Computed values

amorphous InGaZnO4 cooled from the melt at 3 K/ps, O atom (bonded to 2 In and 1 Zn; 2.64 Å from the defect) at interstitial H (charge +1; as a hydroxyl; nearest metals Ga at 2.5 Å, Zn at 2.7 Å, Zn at 2.7 Å, In at 2.8 Å and Zn at 2.8 Å) by LAK on r2SCAN geometries (remark: such values missed their lab check; a learned potential made the glass) → ¹⁷O quadrupolar coupling constant C_Q 4.27 MHz